First-principles data

* ordered CdS$_{0.5}$Se$_{0.5}$ [R3m, rhombohedral]: PBEsol a 4.212 Å, c-axis lattice parameter 20.68 Å, calculated density 5.266 g/cm3, ⟨d$_{NN}$⟩ 2.553 Å, distance from cadmium to the closest atom in its first coordination shell 2.524 Å, longest center-to-vertex distance in the Cd coordination polyhedron 2.637 Å
* NaGdSSe [R3m, rhombohedral], (0001) in-plane biaxial strain of +1.5%: PBEsol a 4.115 Å, c-axis lattice parameter 19.95 Å, calculated density 4.960 g/cm3, ⟨d$_{NN}$⟩ 2.846 Å, distance from sodium to the closest atom in its first coordination shell 2.969 Å, longest center-to-vertex distance in the Na coordination polyhedron 2.995 Å
* Pb2HfZrO6 [R3m]: PBE a 5.906 Å, c-axis lattice parameter 14.73 Å, calculated density 8.735 g/cm3, ⟨d$_{NN}$⟩ 2.126 Å, distance from zirconium to the closest atom in its first coordination shell 2.049 Å, longest center-to-vertex distance in the Zr coordination polyhedron 2.199 Å
* ReW$_2$O$_9$ (rhenium tungsten oxide) [P$\bar{3}$m1, trigonal], uniaxial [11$\bar{2}$0] strain of -3%: LDA a 5.332 Å, c-axis lattice parameter 6.632 Å, calculated density 7.236 g/cm3, ⟨d$_{NN}$⟩ 1.872 Å, distance from rhenium to the closest atom in its first coordination shell 1.864 Å, longest center-to-vertex distance in the Re coordination polyhedron 1.872 Å
* ordered Sn$_{0.25}$Ge$_{0.75}$ [P6$_3$mc, hexagonal], (0001) in-plane biaxial strain of +0.5%: PBEsol a 4.187 Å, c-axis lattice parameter 13.64 Å, calculated density 5.396 g/cm3, ⟨d$_{NN}$⟩ 2.522 Å, distance from tin to the closest atom in its first coordination shell 2.599 Å, longest center-to-vertex distance in the Sn coordination polyhedron 2.642 Å
* Y$_3$Sc$_2$InN$_6$ (yttrium scandium indium nitride) [P3m1, trigonal], (0001) in-plane biaxial strain of +1%: PBE a 3.404 Å, c-axis lattice parameter 16.24 Å, calculated density 5.663 g/cm3, ⟨d$_{NN}$⟩ 2.368 Å, distance from yttrium to the closest atom in its first coordination shell 2.399 Å, longest center-to-vertex distance in the Y coordination polyhedron 2.442 Å
* LaNbS$_4$ (lanthanum niobium sulfide) [Cm, monoclinic], external pressure of 2 GPa: PBE+D3(BJ) a 10.68 Å, unit-cell parameter b 3.623 Å, c-axis lattice parameter 6.918 Å, calculated density 4.766 g/cm3, ⟨d$_{NN}$⟩ 2.407 Å, distance from niobium to the closest atom in its first coordination shell 2.360 Å
* B2 FeAl: PBEsol a 2.846 Å, calculated density 5.969 g/cm3, ⟨d$_{NN}$⟩ 2.464 Å, distance from iron to the closest atom in its first coordination shell 2.464 Å, longest center-to-vertex distance in the Fe coordination polyhedron 2.464 Å; vs experimental value: a = 2.903 Å (CsCl type), density = 5.6 g/cm³
* NiVO$_3$F [P2$_1$/m, monoclinic]: PBE+U a 4.719 Å, unit-cell parameter b 5.801 Å, c-axis lattice parameter 4.721 Å, conventional unit-cell parameter β 91.00 deg
* LiMn$_3$Fe$_2$O$_8$ (lithium manganese iron oxide) [R3m, rhombohedral], external pressure of 1.5 GPa: PBEsol a 5.710 Å, c-axis lattice parameter 13.93 Å, calculated density 5.212 g/cm3, ⟨d$_{NN}$⟩ 1.904 Å, distance from oxygen to the closest atom in its first coordination shell 1.892 Å, longest center-to-vertex distance in the O coordination polyhedron 1.949 Å
* Al5AsSb4 [R3m], +2% biaxial strain in the (0001) plane: PBEsol a 4.381 Å, c-axis lattice parameter 52.03 Å, calculated density 4.014 g/cm3, ⟨d$_{NN}$⟩ 2.625 Å, distance from aluminum to the closest atom in its first coordination shell 2.472 Å, longest center-to-vertex distance in the Al coordination polyhedron 2.680 Å
* CoNiIn intermetallic [P3m1, trigonal], (0001) in-plane biaxial strain of +1%: PBEsol a 4.245 Å, c-axis lattice parameter 5.172 Å, calculated density 9.563 g/cm3, ⟨d$_{NN}$⟩ 2.527 Å, distance from cobalt to the closest atom in its first coordination shell 2.496 Å, longest center-to-vertex distance in the Co coordination polyhedron 3.017 Å
* ordered Ga$_{0.5}$Al$_{0.5}$N [P3m1, trigonal], (0001) in-plane biaxial strain of -1.5%: PBE a 3.125 Å, c-axis lattice parameter 20.70 Å, calculated density 4.733 g/cm3, ⟨d$_{NN}$⟩ 1.913 Å, distance from gallium to the closest atom in its first coordination shell 1.929 Å, longest center-to-vertex distance in the Ga coordination polyhedron 1.980 Å
* Ba2FeAs2O8 [C2/m]: PBE+U a 12.53 Å, unit-cell parameter b 5.486 Å, c-axis lattice parameter 7.179 Å, conventional unit-cell parameter β 106.5 deg
* ordered W$_{0.25}$Mo$_{0.75}$N [P$\bar{6}$m2, hexagonal]: PBEsol a 2.834 Å, c-axis lattice parameter 11.34 Å, calculated density 11.11 g/cm3, ⟨d$_{NN}$⟩ 2.141 Å
* Ba$_2$PbSnO$_6$ (barium lead tin oxide) [P4/mmm, tetragonal], (001) in-plane biaxial strain of -1.5%: PBE a 4.210 Å, c-axis lattice parameter 8.632 Å, calculated density 7.562 g/cm3, ⟨d$_{NN}$⟩ 2.271 Å, distance from tin to the closest atom in its first coordination shell 2.078 Å, longest center-to-vertex distance in the Sn coordination polyhedron 2.105 Å